When Pb substituting for Si at the (111) coherent twin boundary in cubic SiC (silicon carbide) in No. 216 (ortho-twin, in the 0 charge state) is calculated with DFT (r2SCAN), the QTAIM charge of Pb in the site adjacent to the fault plane is 1.16 e, the dNN(Pb), site closest to fault plane is 2.152 Å, the Bader charge on Pb in the bulk-like region far from the fault is 1.16 e, the distance between Pb and its closest neighboring atom, far from the fault is 2.15 Å and the ΔV_rel at a site remote from the fault plane is 12.4 Å³.